Calculated properties

[PBEsol on rescaled r2SCAN geometries] elemental rhodium in Fm3̄m, cleavage along a (111) plane doped with Bi at Rh sites, 4.0 Bi atoms/nm² (1 per 4 primitive surface cells), charge-neutral supercell, cleaved between atomic layers 2.19 Å apart (remark: not checked against measurements): change in rigid work of separation per Bi atom relative to the pure crystal = -1.84 eV, rigid-block cohesive strength estimated at the separation of maximum traction in r2SCAN = 28.5 GPa, estimated change in peak cohesive stress (σ_max − σ_max,pure)/σ_max,pure at the r2SCAN peak-traction opening = -24.7 %
[RPBE on rescaled PBEsol geometries] cobalt metal in P6₃/mmc, cleavage along a (0001) plane doped with Bi at Co sites, 4.78 Bi atoms/nm² (1 per 4 primitive surface cells), charge-neutral supercell, cleaved between atomic layers 1.98 Å apart (remark: not checked against measurements): change in rigid work of separation per Bi atom relative to the pure crystal = -1.88 eV, critical cleavage stress σc for rigid separation, estimated at the PBEsol peak-stress opening = 19.7 GPa, estimated change in peak cohesive stress (σ_max − σ_max,pure)/σ_max,pure at the PBEsol peak-traction opening = -31.9 %